Computed values

Q: What does r2SCAN ΔSCF on r2SCAN+rVV10 geometries give for an O atom (in a molecule with no bond to the surface; bonded to C and Si; accepting an H bond from O) of intact adsorbed SiMe3(OMe) on a-SiO2 (4.1 OH/nm²) (θ = 0.69 nm⁻²) (remark: its lab check passed, but had no case like this; one small patch, and a learned potential made the glass; the surface is metastable, as it has a lower form)?
A: The BE(O 1s) relative to E_vac of the surface prior to adsorption (single-line experimental calibration) is 537.70 eV, the O 1s binding energy shift relative to the substrate peak is -0.51 eV, the initial-state contribution to the O 1s core-level shift relative to the substrate peak is -0.39 eV and the core-hole screening contribution to the O 1s BE shift relative to the substrate signal is -0.12 eV.

Task: estimate the PBEsol on rescaled r2SCAN geometries result for a freestanding 0.62 nm thick membrane with (010) surface orientation, made of orthorhombic TiSi2 [Fddd] ([100] transport at 300 K, thickness of 9 atomic layers, both outermost layers Si, each 0.72 Å from the subsurface Ti layer as cut, lattice parameters ordered a < b < c) (remark: not checked against measurements).
Answer: conductance per unit width in the ballistic limit (Fermi energy shifted by -0.2 eV) 3.17 G₀/nm, conductance per unit width in the ballistic limit (Fermi energy shifted by -0.1 eV) 3.51 G₀/nm, conductance per unit width in the ballistic limit (Fermi energy shifted by +0.1 eV) 4.34 G₀/nm and conductance per unit width in the ballistic limit (Fermi energy shifted by +0.2 eV) 4.43 G₀/nm